hydroxylated α-Al2O3 (0001) facet with bridge-bonded OH at a surface concentration of 15.3/nm², C atom (in a molecule with no bond to the surface; bonded to H and 2 C) of intact adsorbed 2,2,6,6-tetramethyl-3,5-heptanedione (enol), coverage 0.73 per nm² / r²SCAN ΔSCF on r²SCAN+rVV10 geometries (remark: its lab check passed, but had no case like this) / C 1s binding energy (referenced to the vacuum level of the adsorbate-free surface, calibrated to one measured line): 289.40 eV
bare Ir(111), C atom (in C4H12N2Si; bonded to 3 H and N; one of 4 alike) of reacted SiH2(NMe2)2 (split into C4H12N2Si (on Ir) and 2 × H (on Ir)), coverage 0.98 per nm² / r²SCAN ΔSCF on r²SCAN+rVV10 geometries (remark: its lab check passed, but had no case like this; other products may be lower; the hole is probably overscreened in this small cell; a charge-transfer final state, so the main line may lie higher) / C 1s BE (vs. E_F, one-point calibration to experiment): 285.70 eV
bare Pnma-NiSi(010) (shortest cell edge along b), C atom (bonded to 3 H and C; one of 4 alike) of intact adsorbed Hf(NEtMe)4, coverage 0.44 per nm² / RPBE ΔSCF on r²SCAN+rVV10 geometries (remark: its lab check passed, but had no case like this; the thin slab distorts; the surface is metastable, as it has a lower form; a charge-transfer final state, so the main line may lie higher) / C 1s BE (vs. E_F, one-point calibration to experiment): 285.97 eV
bare β-Si3N4(10-10), C atom (in CH3Ga; bonded to 3 H and Ga) of reacted GaMe3 (split into CH3Ga (on N) and 2 × CH3 (on Si)), coverage 0.76 per nm² / r²SCAN ΔSCF on r²SCAN+rVV10 geometries (remark: its lab check passed, but had no case like this; other products may be lower) / C 1s binding energy (referenced to the vacuum level of the adsorbate-free surface, calibrated to one measured line): 290.58 eV
amorphous Ta2O5 with 4.7 OH groups/nm², C atom (bonded to H and 2 C; one of 5 alike) of intact adsorbed aniline, coverage 0.79 per nm² / PBEsol ΔSCF on r²SCAN+rVV10 geometries (remark: its lab check passed, but had no case like this; one small patch, and a learned potential made the glass; the surface is metastable, as it has a lower form) / C 1s binding energy (referenced to the vacuum level of the adsorbate-free surface, calibrated to one measured line): 289.50 eV
pristine Rh(111), C atom (in CH3N; bonded to 3 H and N) of the adsorbed product of the step NMe2* → NMe* + CH3* (earlier: NMe2 is adsorbed alone), coverage 1.01 per nm² / PBEsol ΔSCF on r²SCAN+rVV10 geometries (remark: its lab check passed, but had no case like this; the product may have lower forms) / C 1s BE (vs. E_F, one-point calibration to experiment): 285.17 eV
H/Ru(0001) (1 ML, fcc hollow), C atom (bonded to 3 H and C; one of 2 alike) of intact adsorbed SiH3(NEt2), coverage 0.99 per nm² / PBEsol ΔSCF on r²SCAN+rVV10 geometries (remark: its lab check passed, but had no case like this; the hole is probably overscreened in this small cell) / C 1s BE (vs. E_F, one-point calibration to experiment): 284.82 eV
(-111)-oriented monoclinic HfO2 after surface hydroxylation (2.3 × 10¹⁴ terminal and 2.3 × 10¹⁴ bridging OH groups/cm²), C atom (bonded to N and 3 C; one of 2 alike) of intact adsorbed Mo(NtBu)2(NMe2)2, coverage 0.57 per nm² / HSE06 ΔSCF on r²SCAN+rVV10 geometries (remark: its lab check passed, but had no case like this) / C 1s binding energy (referenced to the vacuum level of the adsorbate-free surface, calibrated to one measured line): 291.04 eV